Calculated properties

Within PBE, Ge1 Hf1 O8 Zr2 (I$\bar{4}$) is found to have a hole eff. mass (directional harmonic avg.) of 1.998 m_0.
calcite lutetium borate ((0001) plane strained biaxially by -1%) was studied in PBEsol, where its hole eff. mass (directional harmonic avg.) equals 1.255 m_0, its strain-induced change in total energy equals 2.116 meV/atom and its mean in-plane stress σ$_∥$ (positive = tensile) equals -2.810 GPa.
AlTaO4 (P-4m2) was studied in LDA (remark: doubtful), where its hole eff. mass (directional harmonic avg.) equals 1.002 m_0.
Al1 O6 Y3 (Cm) was studied in PBE (remark: doubtful), where its hole eff. mass (directional harmonic avg.) equals 1.367 m_0.